r2SCAN-D4//PBE0-D3(BJ) predicts that gaseous RuF4 has an E_T − E_Q of 68.3 kJ mol⁻¹ and an energy of the singlet relative to the quintet of 96.7 kJ/mol.

ωB97M-V//PBE0-D3(BJ) gives gaseous Fe(iPr-fmd)2 (iPr-fmd: N,N'-diisopropylformamidinato) an E_T − E_Q of 31.9 kJ mol⁻¹.

ωB97M-V//PBE0-D3(BJ) gives gaseous Fe(tfac)2 (tfac: trifluoroacetylacetonato) an E_T − E_Q of 55.8 kJ mol⁻¹.

ωB97M(2)//PBE0-D3(BJ) predicts that gaseous ReCl3 (remark: a ground state's spin is unsure) has an E_T − E_Q of 7.4 kJ mol⁻¹ and an energy of the broken-symmetry singlet relative to the quintet of 40.5 kJ/mol.

ωB97M(2)//PBE0-D3(BJ) gives gaseous WBr2 (remark: a ground state's spin is unsure) an E_T − E_Q of 20.4 kJ mol⁻¹ and an energy of the broken-symmetry singlet relative to the quintet of 56.5 kJ/mol.

ωB97M(2)//PBE0-D3(BJ) predicts that gaseous Fe(dmae)2 (dmae: 2-dimethylaminoethoxo) (remark: a ground state's spin is unsure) has an E_T − E_Q of -18.4 kJ mol⁻¹ and an energy of the broken-symmetry singlet relative to the quintet of 26.6 kJ/mol.